Simulation summary

GaInAsSb [No. 119] / DFT-PBE / mass per unit volume: 5.314 g/cm³ / mean nearest-neighbor separation: 2.619 Å / lattice constant a: 8.750 Å / lattice constant c: 12.45 Å
SnSi2 [Fm-3m] / DFT-PBEsol / mass per unit volume: 4.292 g/cm³ / mean nearest-neighbor separation: 2.801 Å / lattice constant a: 6.468 Å / minimum pair distance r_min around Sn sites: 2.801 Å